When wurtzite AlN with Y on 33.3% of the cation sites ((0001) film at -2% biaxial strain, one quasi-random Al32Y16N48 cell, uniform polarization reversal through the layered hexagonal structure) is calculated with PBEsol, the half of the polarisation reversal 2P_s along the c-axis is 116.5 μC/cm².
When wurtzite Zn0.67Mg0.33O with Ga on 4.17% of the cation sites and compensating vacancies on 2.08% of the cation sites (stress-free, one quasi-random Zn29Mg16Ga2O48 cell, uniform polarization reversal through the layered hexagonal structure) is calculated with PBEsol, the half of the polarisation reversal 2P_s along the c-axis is 81.4 μC/cm².
We ran r2SCAN on wurtzite AlN with Ga on 8.33% of the cation sites and Y on 8.33% of the cation sites (stress-free, one quasi-random Al40Ga4Y4N48 cell, uniform polarization reversal through the layered hexagonal structure) and found that its half of the polarisation reversal 2P_s along the c-axis is 128.0 μC/cm².